Computed values

- monoclinic HfO2 (space group P21/c), Y on Hf's site next to interstitial Li, charge -1, spin 1/2, about C1 symmetry, nucleus: Hf with 7 O at 2.05 to 2.23 Å, 3.31 Å from the atom with the most spin: hybrid DFT (HSE06) (remark: hardly checked against measurements for such a metal; this charge is never the stable one; the orbital term is left out, and may be large; the isotropic part lacks core polarization) ¹⁷⁷Hf principal hyperfine coupling constant (smallest in magnitude) 15.0 MHz, ¹⁷⁷Hf HFC principal value A<sub>ii</sub> (second largest in magnitude) 17.2 MHz, hafnium-177 hyperfine interaction tensor eigenvalue farthest from zero 17.9 MHz